First-principles data

With r2SCAN+rVV10, we obtain for a single F atom on a freestanding 1H-WSe2 monolayer with one Se vacancy in the top surface (where it ends up when dropped from above) a perpendicular height above the median plane of the sheet of 1.29 angstrom, a q_Bader(F) of -0.73 e, a F magnetic moment integrated in the PAW sphere of 0.04 Bohr magnetons, a closest F···W contact distance between guest and sheet of 2.15 angstrom, a maximum displacement d_max of any atom in the sheet of 0.25 angstrom and a total m_spin of 1 Bohr magnetons. Calculations on one Ar atom on free-standing monolayer 1H-MoS2 with a vacancy of one Mo and three of its S neighbours (cut from the upper face) (in its physisorption well on the way out below) with r2SCAN+rVV10 (remark: the defect has reconstructed, with an atom moved to another site) yield a perpendicular height above the median plane of the sheet of -3.82 angstrom, an in-plane distance from the defect centre of 1.77 angstrom, a q_Bader(Ar) of -0.01 e, a closest Ar···Mo contact distance between guest and sheet of 4.17 angstrom, a closest Ar···S contact distance between guest and sheet of 3.81 angstrom and a maximum displacement d_max of any atom in the sheet of 0.01 angstrom.